Relaxed structures from a DFT study of these cases:
- an O vacancy with added H near the interface of amorphous HfO2 on amorphous Al2O3
- an O vacancy near the interface of amorphous HfO2 on amorphous Al2O3

They can include metastable forms and reference structures, such as a clean host or a free molecule. Learned potentials proposed many of the starting structures, and made any amorphous part.

A periodic cell (Al52HHf40O157, charge +1), relaxed in r2SCAN:
250
Lattice="11 0 0 0 11 0 0 0 23.3476" pbc="T T T"
O 0.758 4.498 0.14
Hf 0.048 6.527 0.222
Hf 1.19 9.468 0.318
Hf 4.706 2.301 0.448
O 9.683 3.069 0.511
O 3.77 5.437 0.525
O 2.43 0.135 0.556
O 7.12 7.25 0.63
Hf 8.174 1.839 0.813
Hf 4.526 9.989 0.96
O 10.08 8.229 1.146
Hf 8.075 8.935 1.089
O 1.775 7.556 1.167
O 4.419 7.822 1.3
O 8.592 10.976 1.492
O 7.5 4.954 1.553
O 0.995 1.909 1.687
Hf 5.38 5.824 1.837
O 6.321 9.812 1.797
O 4.414 1.146 2.014
O 5.079 3.767 1.974
O 10.21 5.65 2.015
Hf 0.075 3.744 2.128
O 0.963 9.751 2.365
O 7.064 1.766 2.635
O 3.506 9.905 2.702
Hf 2.374 0.7 2.757
Hf 2.85 7.984 2.947
O 1.673 4.397 2.976
Hf 10.649 8.264 3.149
O 8.451 9.005 3.172
Hf 8.439 5.252 3.291
O 3.903 6.345 3.335
O 6.639 6.451 3.446
Hf 7.378 10.886 3.367
O 9.54 3.469 3.518
Hf 5.283 2.646 3.679
O 1.201 7.126 3.723
O 3.47 1.847 4.129
O 9.422 6.932 4.2
O 1.264 0.813 4.426
O 7.077 3.983 4.354
O 8.955 0.529 4.484
Hf 2.558 5.156 4.549
O 4.476 4.273 4.615
Hf 7.451 7.907 4.725
O 6.347 9.726 4.734
Hf 8.385 2.493 5.041
O 3.008 8.638 5.049
O 10.833 9.127 4.969
O 6.443 1.558 5.154
H 2.14 8.902 5.399
Hf 10.759 0.103 5.48
O 1.859 3.517 5.533
Hf 5.738 5.497 5.66
O 5.61 7.517 5.716
O 7.733 6.082 5.792
O 4.16 0.237 6.051
Hf 2.623 1.641 6.089
O 1.468 6.083 6.097
Hf 10.568 7.192 6.119
Hf 4.702 9.305 6.084
O 10.269 2.053 6.155
O 10.128 5.135 6.15
O 8.566 8.629 6.196
O 1.42 0.009 6.815
O 4.315 2.792 6.926
O 8.124 3.202 6.882
Hf 0.693 4.163 7.055
Hf 5.632 1.25 7.195
O 0.964 8.231 7.312
O 9.913 10.621 7.41
O 7.722 0.837 7.517
O 6.299 5.013 7.544
Hf 8.45 5.127 7.496
Hf 7.959 9.849 7.586
O 5.894 10.089 7.629
O 1.607 2.441 7.823
Hf 2.586 6.939 7.782
O 9.598 6.974 7.861
O 3.716 8.703 7.857
Hf 9.428 1.817 8.075
O 10.08 3.812 8.406
Hf 0.657 9.951 8.386
Hf 4.796 4.094 8.549
O 1.433 5.393 8.482
O 3.858 0.788 8.631
O 5.953 2.406 8.877
O 4.07 5.945 9.291
O 10.997 0.835 9.363
O 8.393 9.249 9.379
O 8.399 5.498 9.534
Hf 4.274 9.952 9.462
Hf 2.204 1.674 9.622
O 3.158 3.541 9.697
O 2.129 10.36 9.762
Hf 9.443 7.343 9.883
O 0.003 8.695 9.922
O 8.845 2.195 9.98
O 2.239 7.335 9.993
O 5.775 8.472 10.014
Hf 2.149 5.239 10.364
O 5.876 10.98 10.368
Hf 9.576 4.052 10.525
O 0.769 3.763 10.559
Hf 5.593 1.948 10.835
O 5.593 4.024 10.78
Hf 4.524 7.154 10.889
O 10.553 6.05 11.011
Hf 7.237 9.617 11.068
O 3.716 1.488 11.219
Hf 10.182 0.838 11.293
O 3.647 8.989 11.266
Hf 1.524 8.907 11.394
O 8.378 7.879 11.499
O 1.28 1.438 11.587
O 8.244 0.275 11.76
O 8.239 4.439 12.037
O 3.218 5.946 12.032
O 6.136 6.509 12.027
O 10.149 2.689 12.115
Al 6.503 4.762 12.053
O 10.966 10.115 12.108
Al 0.859 3.157 12.234
Al 2.746 1.203 12.716
O 6.463 2.081 12.668
Al 10.746 6.271 12.779
O 1.115 7.45 12.841
Al 7.482 7.333 12.979
O 6.823 9.098 12.997
O 0.651 4.768 13.087
O 2.12 10.444 13.206
Al 8.115 1.335 13.32
O 2.246 2.901 13.352
O 4.248 0.634 13.628
O 9.068 6.328 13.559
Al 2.748 6.604 13.647
O 9.812 0.726 13.682
O 6.57 4.586 13.846
Al 0.327 10.668 13.878
Al 8.359 4.539 13.973
O 3.542 8.193 13.997
Al 5.619 1.551 14.168
O 8.622 2.806 14.293
Al 3.578 10.014 14.255
O 7.011 0.48 14.516
O 4.366 5.862 14.491
Al 1.524 4.081 14.674
O 6.75 7.293 14.737
Al 6.828 9.717 14.666
O 0.862 1.196 14.88
Al 10.211 2.11 14.913
Al 4.896 7.528 15.023
Al 5.379 4.601 15.128
O 1.94 5.831 15.074
O 10.82 9.626 15.212
O 10.832 3.802 15.334
O 5.175 9.496 15.3
O 5.221 2.788 15.389
O 8.22 9.171 15.613
O 8.419 5.189 15.794
O 3.074 10.813 15.769
Al 8.203 7.292 15.886
Al 2.189 1.341 16.033
O 2.407 3.193 15.982
O 9.977 7.064 16.204
O 9.649 1.202 16.325
Al 10.246 5.174 16.429
Al 9.321 10.402 16.353
Al 0.053 8.439 16.499
O 4.297 7.334 16.685
Al 2.283 6.251 16.811
O 5.848 4.884 16.876
Al 4.343 10.299 16.995
O 1.621 7.911 17.148
Al 5.512 2.382 17.159
Al 7.632 4.657 17.329
O 0.732 5.487 17.347
O 5.316 0.708 17.363
O 7.251 2.844 17.365
O 7.356 7.164 17.482
Al 8.516 1.645 17.567
O 10.344 9.677 17.634
O 8.016 10.967 17.612
O 2.491 1.544 17.742
Al 2.542 3.382 17.775
Al 5.611 7.615 17.81
O 9.595 4.374 17.94
O 3.194 5.171 17.91
O 5.512 9.328 18.029
O 2.958 10.065 18.194
O 4.412 3.156 18.411
Al 4.909 4.973 18.45
Al 2.119 8.651 18.677
Al 6.847 10.265 18.688
O 1.178 3.527 18.95
Al 0.167 5.022 19.017
O 9.133 2.047 19.14
O 7.62 5.126 19.072
Al 2.692 0.5 19.24
O 5.331 6.577 19.177
Al 10.694 10.367 19.231
Al 8.001 6.981 19.27
O 0.861 0.623 19.548
O 9.716 6.903 19.518
O 7.622 8.867 19.511
Al 8.822 3.838 19.586
O 0.69 8.986 19.679
O 3.065 7.907 19.934
O 1.112 6.244 19.955
O 6.707 0.429 20.105
Al 1.009 2.289 20.198
O 2.761 1.977 20.291
O 5.365 4.429 20.265
Al 3.987 3.201 20.376
Al 0.009 7.555 20.449
O 9.458 10.775 20.399
Al 8.272 1.276 20.538
O 10.276 4.221 20.543
O 3.793 10.637 20.533
Al 2.689 6.294 20.758
O 7.854 3.045 20.879
Al 5.731 6.088 20.973
O 7.273 6.981 21.022
O 2.991 4.52 21.117
Al 3.984 8.887 21.13
Al 7.246 8.726 21.221
Al 5.286 0.316 21.261
O 5.074 2.246 21.427
Al 6.389 3.491 21.642
O 5.66 9.375 21.583
O 4.33 6.962 21.709
O 0.49 2.395 21.913
Al 9.552 10.627 22.141
O 0.091 8.087 22.171
O 8.486 1.009 22.322
Al 10.384 3.849 22.337
O 6.38 5.098 22.414
O 1.945 6.334 22.415
O 8.4 9.305 22.446
O 9.45 5.537 22.715
O 3.102 8.954 22.766
Al 2.516 4.552 22.892
O 0.087 10.948 22.91
O 5.176 0.409 23.044
O 2.831 2.788 23.242
Al 1.361 1.534 23.289
O 6.632 2.73 23.307
Al 7.776 5.738 23.298
Al 3.332 7.136 23.327

A periodic cell (Al52HHf40O157, charge +3), relaxed in HSE06:
250
Lattice="11 0 0 0 11 0 0 0 23.3476" pbc="T T T"
O 0.726 4.488 0.117
Hf 0.052 6.517 0.192
Hf 1.133 9.43 0.321
Hf 4.638 2.202 0.421
O 2.314 0.115 0.515
O 9.601 3.073 0.488
O 3.886 5.357 0.523
O 7.012 7.234 0.456
Hf 8.111 1.801 0.786
O 9.922 8.104 1.04
Hf 8.008 8.841 0.999
Hf 4.437 9.985 1.031
O 8.502 10.918 1.364
O 7.429 4.993 1.489
O 1.388 7.604 1.485
O 4.349 7.72 1.457
O 0.822 1.879 1.598
O 6.266 9.724 1.716
Hf 5.392 5.713 1.929
O 4.394 0.986 1.976
O 5 3.612 2.041
Hf 10.998 3.716 2.076
O 10.239 5.728 2.072
O 0.575 9.888 2.263
O 3.168 9.802 2.598
Hf 1.964 0.526 2.688
O 6.964 1.649 2.671
O 1.634 4.258 2.946
Hf 10.67 8.069 2.98
O 8.502 8.921 3.075
Hf 8.427 5.352 3.183
Hf 2.977 7.867 3.207
Hf 7.423 10.725 3.228
O 3.941 6.099 3.368
O 6.738 6.64 3.419
O 9.501 3.52 3.475
Hf 5.088 2.325 3.593
O 3.194 1.607 3.996
O 1.267 6.972 3.997
O 7.13 4.086 4.181
O 8.886 0.654 4.284
O 9.385 6.908 4.341
O 0.892 0.72 4.38
Hf 2.628 4.916 4.457
O 6.168 9.769 4.494
O 4.443 3.961 4.692
Hf 7.529 7.938 4.872
O 10.997 8.963 4.852
Hf 8.342 2.51 4.953
O 3.548 8.486 4.992
O 6.298 1.923 5.335
Hf 10.366 10.797 5.466
O 1.845 3.398 5.586
O 8.623 9.472 5.707
Hf 2.263 1.398 5.855
Hf 6.016 4.612 5.859
Hf 0.247 7.186 5.931
O 9.989 1.956 6.148
O 7.444 6.131 6.075
Hf 4.773 9.579 6.069
O 4.103 0.535 6.205
O 10.552 5.215 6.158
O 2.027 5.937 6.207
O 4.754 6.216 6.65
O 6.454 8.43 6.601
O 7.789 3.674 6.678
O 1.223 10.872 6.676
H 5.421 6.916 6.812
O 5.004 3.554 7.299
Hf 0.968 4.154 7.251
Hf 8.886 5.326 7.304
O 1.278 8.156 7.376
O 7.755 0.95 7.54
Hf 5.692 1.539 7.457
Hf 7.765 9.86 7.481
O 9.889 10.563 7.533
O 9.711 7.259 7.562
O 1.663 2.312 7.814
Hf 2.972 6.991 7.846
O 5.806 10.498 7.834
O 3.854 8.829 7.882
Hf 9.596 1.662 8.119
O 10.148 3.761 8.251
Hf 0.712 9.927 8.369
O 1.704 5.457 8.583
O 3.961 1.071 8.785
Hf 4.84 4.153 9.241
O 6.099 2.471 9.28
O 8.563 5.591 9.298
O 4.5 6.13 9.287
O 8.364 9.24 9.283
O 0.039 0.793 9.414
Hf 4.346 10.117 9.467
Hf 2.227 1.739 9.718
Hf 9.476 7.484 9.692
O 2.189 10.455 9.689
O 3.096 3.679 9.882
O 0.09 8.699 9.897
O 8.966 2.225 9.966
O 2.437 7.405 9.987
O 5.811 8.588 10.056
O 0.715 3.724 10.447
Hf 9.578 4.071 10.457
Hf 1.805 5.513 10.632
O 5.871 10.99 10.577
O 10.673 6.11 10.844
Hf 4.546 7.314 10.953
Hf 7.322 9.64 11.043
Hf 5.624 1.854 11.194
O 5.497 3.991 11.16
O 3.691 1.508 11.341
O 3.676 9.143 11.293
Hf 10.154 0.939 11.364
O 8.502 7.87 11.413
Hf 1.579 9.065 11.415
O 1.266 1.485 11.646
O 8.214 0.387 11.765
O 8.243 4.502 11.942
O 3.274 5.982 12.015
O 6.198 6.602 12.029
O 10.159 2.823 12.146
O 10.953 10.169 12.084
Al 0.871 3.215 12.188
Al 6.542 4.878 12.171
Al 10.748 6.372 12.661
O 1.135 7.507 12.69
Al 2.716 1.264 12.826
O 0.807 4.934 12.805
Al 7.597 7.373 12.934
O 6.411 2.018 12.989
O 7.01 9.117 12.97
O 2.105 10.439 13.162
Al 8.057 1.325 13.434
O 2.217 2.985 13.355
O 9.144 6.335 13.494
O 9.832 0.782 13.643
Al 2.833 6.568 13.652
O 4.163 0.68 13.789
O 6.7 4.734 13.9
Al 0.323 10.69 13.857
Al 8.458 4.565 13.982
O 3.542 8.184 13.958
Al 3.538 9.992 14.234
O 8.645 2.833 14.313
O 4.425 5.922 14.481
O 7.106 0.375 14.633
Al 5.574 1.375 14.603
Al 1.599 4.059 14.696
O 6.816 7.4 14.725
Al 6.902 9.613 14.677
O 0.907 1.21 14.819
Al 10.249 2.147 14.866
Al 4.929 7.588 15.014
Al 5.463 4.695 15.125
O 1.975 5.809 15.053
O 10.855 3.897 15.181
O 5.183 9.494 15.2
O 10.83 9.658 15.19
O 5.222 2.972 15.346
O 8.285 9.156 15.674
O 8.461 5.246 15.783
O 2.925 10.624 15.777
Al 8.255 7.313 15.913
Al 2.199 1.253 16.037
O 2.378 3.126 15.999
O 10.037 7.085 16.174
O 9.695 1.242 16.294
Al 9.348 10.44 16.336
Al 10.258 5.202 16.406
Al 0.084 8.479 16.485
O 5.204 0.845 16.573
O 4.398 7.438 16.688
Al 2.232 6.228 16.813
O 5.895 4.932 16.884
Al 4.363 10.283 16.877
Al 5.492 2.491 17.06
O 1.649 7.91 17.146
O 7.242 2.845 17.341
Al 7.668 4.662 17.318
O 0.711 5.489 17.362
Al 8.549 1.69 17.529
O 7.415 7.172 17.498
O 8.047 0.015 17.603
O 10.374 9.714 17.611
O 2.502 1.483 17.74
Al 2.551 3.333 17.773
Al 5.692 7.703 17.819
O 9.569 4.341 17.878
O 3.2 5.162 17.851
O 5.641 9.473 17.939
O 3.083 10.052 18.221
O 4.405 3.128 18.348
Al 4.903 5.009 18.409
Al 2.178 8.657 18.67
Al 7.026 10.203 18.73
O 1.17 3.534 18.927
Al 0.151 5.044 19.044
O 9.148 2.049 19.117
O 7.635 5.11 19.068
O 5.353 6.621 19.149
Al 10.7 10.364 19.222
Al 2.675 0.479 19.26
Al 8.067 6.922 19.26
O 9.796 6.813 19.473
O 7.71 8.796 19.511
O 0.859 0.612 19.551
Al 8.814 3.814 19.561
O 0.703 8.972 19.632
O 6.695 0.421 20.046
O 1.135 6.196 20.049
O 3.039 7.9 19.992
Al 0.981 2.295 20.168
O 5.303 4.429 20.182
O 2.739 1.997 20.258
Al 3.952 3.219 20.382
Al 0.05 7.545 20.423
O 9.431 10.772 20.359
Al 8.262 1.274 20.495
O 10.253 4.208 20.521
O 3.723 10.632 20.588
O 7.821 3.017 20.833
Al 2.701 6.295 20.848
Al 5.761 6.05 20.899
O 7.318 6.924 20.996
Al 5.271 0.27 21.226
O 2.982 4.524 21.188
Al 7.242 8.658 21.203
Al 3.965 8.89 21.159
O 5.042 2.223 21.4
O 5.666 9.356 21.446
Al 6.367 3.428 21.62
O 4.388 6.935 21.697
O 0.433 2.385 21.876
O 0.146 8.056 22.144
Al 9.5 10.623 22.111
O 8.45 1.015 22.284
Al 10.338 3.843 22.315
O 6.386 5.034 22.305
O 8.384 9.281 22.383
O 2.039 6.373 22.581
O 9.428 5.508 22.719
O 0.052 10.895 22.835
O 3.159 8.877 22.866
O 5.078 0.329 23.001
Al 2.524 4.525 22.951
Al 1.272 1.498 23.224
Al 7.724 5.738 23.193
O 6.558 2.683 23.305
O 2.773 2.751 23.259
Al 3.551 7.07 23.322

A periodic cell (Al52HHf40O157, charge +1), relaxed in HSE06:
250
Lattice="11 0 0 0 11 0 0 0 23.3476" pbc="T T T"
O 0.723 4.509 0.142
Hf 0.034 6.535 0.226
Hf 1.125 9.462 0.328
Hf 4.639 2.221 0.429
O 2.319 0.136 0.528
O 9.605 3.077 0.517
O 3.88 5.385 0.516
O 6.985 7.19 0.511
Hf 8.107 1.799 0.79
O 9.896 8.122 1.046
Hf 7.97 8.835 1.008
Hf 4.417 9.999 1.051
O 8.489 10.908 1.351
O 1.376 7.636 1.475
O 4.329 7.754 1.455
O 0.848 1.918 1.634
O 7.451 4.96 1.585
O 6.246 9.746 1.724
Hf 5.411 5.744 1.923
O 4.357 1.013 1.988
O 5.003 3.631 2.008
Hf 10.979 3.762 2.117
O 10.203 5.727 2.095
O 0.591 9.939 2.255
O 6.967 1.639 2.602
Hf 2.022 0.576 2.718
O 3.182 9.816 2.658
O 1.625 4.297 2.978
Hf 10.69 8.136 2.972
O 8.478 8.952 3.063
Hf 2.972 7.865 3.234
O 3.93 6.098 3.347
O 6.712 6.694 3.342
Hf 7.405 10.739 3.259
Hf 8.371 5.355 3.355
O 9.502 3.545 3.535
Hf 5.148 2.375 3.592
O 3.256 1.634 4.047
O 1.241 7.035 3.971
O 7.011 3.947 4.148
O 8.959 0.63 4.22
O 9.461 6.99 4.307
O 0.955 0.726 4.411
Hf 2.651 4.909 4.495
O 6.156 9.676 4.473
O 4.461 3.979 4.693
Hf 7.541 7.96 4.83
O 0.005 8.999 4.846
Hf 8.359 2.459 4.926
O 3.567 8.348 5.057
O 6.362 1.656 5.221
Hf 10.394 10.805 5.484
O 1.813 3.383 5.565
O 7.612 6.001 5.637
O 8.634 9.495 5.683
Hf 2.309 1.39 5.894
Hf 6.043 4.611 5.919
Hf 0.081 7.145 5.893
O 1.844 5.936 6.144
Hf 4.821 9.45 6.097
O 4.111 0.402 6.22
O 10.02 1.923 6.172
O 10.363 5.21 6.187
O 7.833 3.526 6.578
H 4.329 5.966 6.622
O 6.531 8.336 6.588
O 1.261 10.863 6.702
O 4.911 3.317 7.128
Hf 0.818 4.136 7.159
Hf 5.711 1.418 7.351
Hf 8.631 5.306 7.428
O 1.137 8.139 7.363
O 7.769 0.844 7.527
Hf 7.815 9.749 7.501
O 9.909 10.523 7.541
O 9.512 7.247 7.598
O 1.647 2.321 7.807
Hf 2.806 7.009 7.804
O 5.832 10.382 7.841
O 6.543 5.277 7.863
O 3.816 8.768 7.889
Hf 9.549 1.639 8.143
O 10.078 3.743 8.298
Hf 0.72 9.936 8.392
O 1.541 5.454 8.491
O 4.031 1.019 8.81
Hf 5.194 4.254 8.929
O 6.203 2.431 9.111
O 4.187 6.048 9.343
O 8.399 9.235 9.345
O 0.032 0.776 9.404
O 8.648 5.576 9.458
Hf 4.353 10.063 9.46
Hf 2.308 1.798 9.685
O 3.286 3.658 9.655
O 2.219 10.447 9.703
Hf 9.513 7.437 9.774
O 0.096 8.709 9.93
O 8.996 2.212 10.014
O 2.357 7.405 9.989
O 5.817 8.541 10.049
Hf 2.221 5.3 10.374
O 0.897 3.734 10.516
Hf 9.664 4.09 10.507
O 5.865 10.969 10.601
Hf 5.627 1.906 10.971
O 5.636 4.045 10.955
O 10.673 6.07 10.956
Hf 4.557 7.285 10.954
Hf 7.333 9.627 11.059
Hf 10.231 0.907 11.345
O 3.721 1.625 11.328
O 3.682 9.092 11.302
Hf 1.585 8.97 11.419
O 8.492 7.877 11.456
O 1.32 1.464 11.626
O 8.29 0.323 11.768
O 8.295 4.482 12.003
O 3.278 5.992 12.035
O 6.21 6.571 12.043
O 10.233 2.788 12.14
Al 6.578 4.84 12.138
O 0.014 10.145 12.119
Al 0.938 3.203 12.24
Al 10.814 6.305 12.721
Al 2.762 1.235 12.789
O 6.505 2.089 12.768
O 1.17 7.494 12.828
Al 7.599 7.362 12.96
O 6.979 9.108 12.998
O 0.768 4.833 13.055
O 2.154 10.462 13.236
Al 8.137 1.332 13.356
O 2.27 2.927 13.404
O 9.15 6.334 13.54
O 4.273 0.65 13.675
O 9.864 0.769 13.663
Al 2.778 6.61 13.655
O 6.655 4.628 13.891
Al 0.36 10.684 13.889
Al 8.445 4.559 13.984
O 3.584 8.195 13.986
Al 5.658 1.526 14.244
O 8.665 2.821 14.292
Al 3.616 10.018 14.275
O 4.412 5.863 14.479
O 7.06 0.455 14.553
Al 1.558 4.107 14.692
O 6.803 7.334 14.73
Al 6.875 9.683 14.674
O 0.89 1.208 14.889
Al 10.252 2.137 14.906
Al 4.936 7.532 15.015
Al 5.422 4.612 15.135
O 1.977 5.851 15.098
O 10.836 9.651 15.22
O 10.85 3.853 15.306
O 5.206 9.498 15.273
O 5.249 2.81 15.398
O 8.255 9.174 15.653
O 8.449 5.218 15.797
O 3.084 10.805 15.79
Al 8.231 7.306 15.9
O 2.401 3.197 16.01
Al 2.203 1.343 16.054
O 10.001 7.087 16.21
O 9.664 1.225 16.309
Al 10.255 5.199 16.443
Al 9.34 10.426 16.359
Al 0.068 8.465 16.511
O 4.334 7.343 16.671
Al 2.269 6.262 16.836
O 5.855 4.886 16.884
Al 4.349 10.313 17.015
Al 5.516 2.409 17.17
O 1.634 7.93 17.174
O 5.318 0.731 17.32
Al 7.642 4.68 17.331
O 7.259 2.862 17.371
O 0.716 5.524 17.388
O 7.373 7.136 17.48
Al 8.532 1.671 17.551
O 10.361 9.704 17.636
O 8.033 10.996 17.604
O 2.457 1.544 17.762
Al 2.523 3.386 17.798
Al 5.632 7.616 17.805
O 9.575 4.38 17.931
O 3.176 5.179 17.916
O 5.535 9.336 18.008
O 2.974 10.074 18.227
O 4.385 3.159 18.394
Al 4.884 4.975 18.441
Al 2.12 8.668 18.709
Al 6.875 10.263 18.667
O 1.144 3.557 18.96
O 9.151 2.043 19.129
Al 0.126 5.064 19.059
O 7.61 5.123 19.079
O 5.313 6.577 19.159
Al 10.672 10.376 19.245
Al 2.652 0.514 19.264
Al 8.032 6.964 19.251
O 9.757 6.848 19.491
O 7.669 8.861 19.452
O 0.831 0.631 19.564
Al 8.795 3.821 19.574
O 0.665 8.985 19.677
O 3.018 7.914 20.002
O 6.678 0.42 20.075
O 1.099 6.217 20.075
Al 0.954 2.31 20.191
O 5.306 4.423 20.244
O 2.711 2.009 20.288
Al 3.933 3.224 20.405
O 9.421 10.772 20.393
Al 8.248 1.263 20.501
Al 0.006 7.557 20.458
O 10.226 4.216 20.551
O 3.71 10.647 20.578
O 7.789 3.006 20.815
Al 5.765 6.064 20.927
Al 2.68 6.309 20.854
O 7.277 6.989 20.954
Al 7.227 8.723 21.145
Al 5.251 0.286 21.24
O 2.961 4.54 21.194
Al 3.952 8.907 21.161
O 5.02 2.228 21.423
O 5.643 9.376 21.458
Al 6.354 3.446 21.622
O 4.376 6.949 21.701
O 0.429 2.405 21.905
Al 9.478 10.624 22.145
O 0.116 8.069 22.169
O 8.441 1.027 22.287
Al 10.336 3.857 22.347
O 6.435 5.053 22.325
O 8.346 9.285 22.386
O 2.023 6.395 22.587
O 9.42 5.512 22.748
O 3.143 8.9 22.864
O 0.037 10.919 22.852
O 5.069 0.337 23.018
Al 2.517 4.551 22.965
Al 1.274 1.532 23.261
O 6.561 2.694 23.297
O 2.774 2.776 23.268
Al 7.743 5.69 23.306
Al 3.536 7.093 23.326
